First-principles data

Q: What does ωB97M-V//ωB97X-D3(BJ) give for gaseous Cr(CO)4(OH2) (name: aquatetracarbonylchromium)?
A: The contribution of chromium 3d atomic orbitals to the molecular orbital that loses an electron on vertical ionization is 67 %, the contribution of oxygen 2p atomic orbitals to the molecular orbital that loses an electron on vertical ionization is 18 %, the contribution of carbon 2p atomic orbitals to the molecular orbital that loses an electron on vertical ionization is 12 % and the rms radius of the orbital vacated by ionization without geometry relaxation is 1.6 Å.

Task: estimate the ωB97M-V//ωB97X-D3(BJ) result for gaseous CrCp(OH) (name: (cyclopentadienyl)(hydroxo)chromium).
Answer: contribution of chromium 3d atomic orbitals to the molecular orbital that loses an electron on vertical ionization 54 %, contribution of carbon 2p atomic orbitals to the molecular orbital that loses an electron on vertical ionization 36 %, contribution of oxygen 2p atomic orbitals to the molecular orbital that loses an electron on vertical ionization 6 % and rms radius of the orbital vacated by ionization without geometry relaxation 1.6 Å